{"compound": "(100) Lu2ZnSe4 surface", "space_group": "Fd-3m", "method": "r²SCAN", "specific surface energy [J/m2]": 0.6}
{"compound": "La4O", "space_group": "P3m1", "method": "r²SCAN", "formation enthalpy [eV atom⁻¹]": -1.2}
{"compound": "Mn3Pt4Al", "space_group": "P4/mmm", "method": "r²SCAN", "compression modulus [GPa]": 186}
{"compound": "Ba6Pt2Se", "space_group": "C2/m", "method": "r2SCAN+rVV10", "compression modulus [GPa]": 16}
{"compound": "Si2ON2", "space_group": "Cmc21", "method": "GGA-PBEsol", "magnetic moment [μB/atom]": 0.0}
{"compound": "NbMoS4", "space_group": "Pmmn", "system": "no spin", "method": "r²SCAN", "density [g/cc]": 4.50, "E_coh [eV atom⁻¹]": 5.06, "DOS(EF) [per eV per atom]": 0.39}
{"compound": "Cs20BiAs3S16F8", "space_group": "Amm2", "method": "HSEsol", "calculated Eg^SOC [eV]": 2.41, "density [g/cc]": 3.63, "signed distance to the hull of all other phases (positive above) [meV/atom]": 68}
{"compound": "Cu2Se", "space_group": "P-1", "method": "r²SCAN", "shear modulus [GPa]": 17, "elastic modulus (E) [GPa]": 47}